DFT results

| compound | system | theory | remark | result |
|---|---|---|---|---|
| TiO₂(001) (anatase, hydroxylated, terminal OH at 4.7 nm⁻²) | C atom (bonded to 3 H and O; one of 3 alike) of intact adsorbed Si(nPr)(OMe)3, at a coverage of 0.78/nm² | r²SCAN+rVV10 | the real surface's full reconstruction is left out | r(C-H) 1.09 angstrom; r(C-O) 1.42 angstrom; height h above the top non-H atom of the adsorbate-free slab 1.7 angstrom |
| hydroxylated monoclinic HfO2(-111), with 2.3 terminal OH, 2.3 bridging OH and 2.3 H2O per nm² | C atom (bonded to 3 H and C; C-C 1.49 Å) of intact adsorbed acetylacetone (enol), coverage 0.76 per nm² | r²SCAN+rVV10 | at best metastable, as a reacted form is lower | r(C-H) 1.09 angstrom; height h above the top non-H atom of the adsorbate-free slab 1.4 angstrom |
| Si0.5Ge0.5(100)-(2×1), with one H on each dimer atom | C atom (in C9H17N2Zr; bonded to H, 2 C and Zr; one of 5 alike) of the adsorbed product of the step Si-H* + ZrCp(NMe2)3 → Si-Zr(C5H5)(NMe2)2* + HNMe2, coverage 0.82 per nm² | r²SCAN+rVV10 | one random arrangement of the alloy; the product may have lower forms | r(C-H) 1.08 angstrom; minimum bond distance r_min(C–C) 1.41 angstrom; longest C-C bond distance 1.42 angstrom; r(C-Zr) 2.52 angstrom; height h above the top non-H atom of the adsorbate-free slab 3.7 angstrom |
| (101) surface of α-cristobalite SiO₂ with a single-silanol density of 4.9 nm⁻² | C atom (in a molecule with no bond to the surface; bonded to 3 H and C; one of 3 alike) of intact adsorbed tBuOH, at a coverage of 0.61/nm² | r²SCAN+rVV10 | - | r(C-H) 1.09 angstrom; internuclear distance of the carbon-carbon bond 1.52 angstrom; height h above the top non-H atom of the adsorbate-free slab 3.0 angstrom |